DFT results

Compound	Symmetry	Case	Functional	Remark	Result	observed
Fe2 Ni3 Pd3	Pmmm, #47	-	r2SCAN+rVV10	-	bulk elastic modulus 202 GPa	-
Cu3AgZn2Si2Se8	C2	-	r2SCAN	-	directionally averaged hole effective mass (harmonic mean) 0.317 m0	-
Cu2 Pd3 Sr1	P6/mmm, #191	-	LDA	-	density of states within about 0.2 eV of the Fermi energy 0.475 states/eV per atom	-
Cs1 La1 O1 Te1	R3m, #160	-	PBEsol	doubtful	total (electronic + ionic) dielectric constant 21.5	-
MnNi5Ga4	P4/mmm	at 20 GPa	r2SCAN	-	ΔV/V -9.039 %	-
Fe4 Mn1 Ti1	F-43m, #216	-	rSCAN	doubtful: it includes the strain energy of another functional's geometry	heat of formation -0.13 eV atom⁻¹	-
Ag6 Ca1 Ge2	P4/mmm, #123	(001) in-plane biaxial strain of -2%	r2SCAN	-	density of states within about 0.2 eV of the Fermi energy 0.297 states/eV per atom; average in-plane stress (tensile positive) -1.219 GPa	-
Co1 Pd3	Pmmn, #59	constrained to the CoNi3 lattice	PBEsol+DMFT	-	maximum long-time d-shell magnetic moment in the paramagnetic phase 1.284 Bohr magnetons; largest instantaneous d-shell magnetic moment 1.735 Bohr magnetons; effective mass enhancement 2.251	-
Co1 Mn6 Ni3	P4mm, #99	-	SOGGA	doubtful	density of states within about 0.2 eV of the Fermi energy 1.326 states/eV per atom; spin polarization near the Fermi level 34.97 %; maximum atom-resolved spin moment 1.437 Bohr magnetons	-
GdCu2Al3	P6/mmm	-	PBEsol	-	lowest Γ-point phonon frequency excluding acoustic modes (imaginary reported as negative) 121.0 1/cm	-
Ba1 Fe1 O6 Se1	C2, #5	parallel spin configuration	optPBE-vdW	-	computed energy band gap 0.32 eV	-
Pd10InHgSe2	I4/mmm	+2% biaxial strain in the (001) plane, other dimensions held	r2SCAN	-	density of states within about 0.4 eV of the Fermi energy 0.370 states/eV per atom	-
As2 Cd1	I4122, #98	(100) biaxial strain, ε_∥ = +1.6%, ε_⊥ = 0	GLLB-SC	-	computed energy band gap 0.36 eV	unstrained As2 Cd1 (tetragonal, I4122): band gap 1.0 eV
Ge2 Ru1	P4/mmm, #123	constrained to the RuSi2 lattice	MACE-MPA-0 (machine-learned potential)	-	bulk elastic modulus 312 GPa	-
Cu1 In1 O1	R-3m, #166	-	vdW-DF-cx	doubtful: the average over energy may be far from the value at the Fermi level itself, and can even change the other way	density of states within about 0.4 eV of the Fermi energy 0.235 states/eV per atom	-
Mn1 Ni1 Rh1 Ta1	I-4m2, #119	constrained to the TaMnIrRh lattice	PET-OMat-S (machine-learned potential)	doubtful: it relaxed to a cell whose proportions differ from the given one's by over 8%	bulk elastic modulus 139 GPa	-
B10N8AsP	C222	-	PET-MAD-S 1.6 (machine-learned potential)	-	atomic volume 6.9 Å³ per atom	-
Al4 Ge1 Sb2 Se1	I-42m, #121	-	HSE06	-	heat of formation -0.33 eV atom⁻¹	-
Li4HF3	Pm-3m	-0.75% uniaxial strain along [111]	LDA	-	directionally averaged hole effective mass (harmonic mean) 1.820 m0; energy difference ΔE with respect to the unstrained lattice 0.421 meV per atom; applied uniaxial stress (σ > 0 for tension) -1.051 GPa	-
Ni7 Zn3	C2/m, #12	spin-polarized, FM	MS1	-	magnetization M 0.28 μB per atom	-
Fe2Mo	P63/mmc	-	EAM (force field)	-	atomic volume 13.1 Å³ per atom	-
Ti2VNi3	R-3m	+2% uniaxial strain along [1-100]	PBEsol	-	atomic volume 12.8 Å³ per atom	-
L21 Ni2CuSn	-	ε_[110] = +1%, uniaxial	HSE03	-	computed energy band gap 0.00 eV	-
Fe1 O3 Pt1	R-3, #148	-	LDA	not the ground state; doubtful: it includes the strain energy of another functional's geometry	heat of formation -1.00 eV atom⁻¹	-
C10H6Te2	P-1, #2	(001) biaxial strain, ε_∥ = -3.6%, ε_⊥ = 0	HSE06+D3	-	electron effective mass 1.53 m0	-
Cd1 Ir2 Mo1	P4/mmm, #123	-	HSE06	-	computed energy band gap 0.00 eV	-
ordered Sr0.5Ca0.5NiO2	I4/mmm, #139	-	PET-OMat-S (machine-learned potential)	-	modulus of rigidity (Hill average) 66.26 GPa; polycrystalline Young's modulus (Hill) 162.6 GPa; c11 271.2 GPa; c12 31.17 GPa; c13 23.98 GPa; c33 201.5 GPa	-
Ag1 Al1 Rh1 Ti1	I-4m2, #119	constrained to the TiCoAgAl lattice	r2SCAN	-	average nearest-neighbour interatomic distance 2.704 Å; mean distance between the rhodium site and the 12 closest atoms 2.727 Å	-
Pd5Sn	Pmmn	on the lattice of Pd5Al	PET-OMAD-S (machine-learned potential)	-	bulk elastic modulus 239 GPa	-
Al1 Pd3	Fm-3m, #225	-	r2SCAN	-	heat of formation -0.59 eV atom⁻¹	-
Ir1 Ru5	Cmmm, #65	constrained to the Fe5Ir lattice	PBEsol	-	density of states within about 0.2 eV of the Fermi energy 1.372 states/eV per atom	-
ordered SnSe0.5Te0.5	Pmn21, #31	ε_[100] = +0.8%, uniaxial	GW (G0W0@HSE06)	-	computed energy band gap 0.80 eV	-